Q: What does DFT-PBEsol give for intermetallic Ti<sub>8</sub>Ir<sub>2</sub>Ga(110) surface (C2/m) (film 8.2 angstroms in thickness)?
A: The E<sub>vac</sub> − E<sub>F</sub> is 3.52 eV.